Formula & System & Functional & Remark & Filled Kohn-Sham defect level relative to the conduction band minimum, charge -1 [eV] \\
\hline
an O vacancy holding one H in amorphous InGaZnO4 of low density (5.24 g/cm³) & mean over 6 sites with 2 Ga + 1 Zn around the site & HSE & a learned potential made the glass; not checked against measurements; leaves out levels buried in the valence band; some of its traps are shallow in r2SCAN, and may ionise in a larger cell & -1.07 \\